Calculated properties

| Compound | System | Theory | Remark | Result |
|---|---|---|---|---|
| amorphous Ga2O3 | O atom (bonded to 3 Ga; 3.14 Å from the defect) at interstitial H (charge -1; as a hydroxyl; nearest metals Ga at 2.4 Å, Ga at 2.5 Å, Ga at 2.7 Å, Ga at 2.7 Å and Ga at 2.8 Å) | r2SCAN meta-GGA | not checked against measurements; a learned potential made the glass; metals trap two of the electrons; without the cell's charged background, about 0.2 eV higher per unit of positive charge; with the core hole its sign may differ | O 1s binding energy shift in the initial-state approximation, relative to the O mean in the pristine film -0.07 eV; initial-state O 1s core-level shift (CLS) from the same atom's binding energy in the pristine structure -0.23 eV |
| W_Ti-doped cubic SrTiO3 (Pm-3m) at 6.25% Ti-site occupancy (1.0×10^21 cm^-3) | periodic charge-neutral doping, pristine r2SCAN lattice constants, SOC not included | TASK on r2SCAN geometries | not checked against measurements | dopant-induced VB edge shift (host-core reference) -0.120 eV; fraction of spectral weight preserved at the valence band edge 98 %; VBM weight on W 0.0 %; CBM shift upon doping, with host-core alignment -0.034 eV; spectral weight PKm(k) of the conduction band edge state 79 %; percentage contribution of tungsten to the conduction band minimum (CBM) 17 % |
| Si(111):Cl with one Cl per top Si | etch step (*Si)2SiCl2 + F2(g) → (*Si)SiCl2F + *SiF (F2 breaking the Si-Si back bond; once the site has reacted with 1 Cl2), 1.15 nm² supercell | RPBE//r2SCAN+rVV10 | not checked against measurements; an adsorbed atom starts beneath the surface; includes the strain of a crowded layer | binding energy of the reactant on the surface before reaction (negative if bound) 0.03 eV |
| a free-standing (-111) film of 6 cation layers cut from monoclinic (P21/c) HfO2 | bare, doped with 2 Sm for Hf and 1 O vacancy per 44 Å² cell, dopants in the second cation layer | r2SCAN+rVV10 | not checked against measurements; includes a move of the O vacancy to the surface; the k-mesh can miss a band edge; 4f levels left out | electron affinity of the surface near the dopants 2.33 eV; calculated band gap (counting any surface states) 4.29 eV |